Calculated properties

baddeleyite-type hafnium oxide, Nb_Hf, total magnetization (μB): 1 for q = 0, 2 for q = -1 by DD-r2SCAN -> ΔQ (0/-1) 1.49 amu^½ Å, maximum atomic displacement between charge states 0 and -1 0.11 Å